Simulation summary

[r2SCAN+U] Cr2SiO5 in C2/c: net spin moment = 0.00 μ_B/atom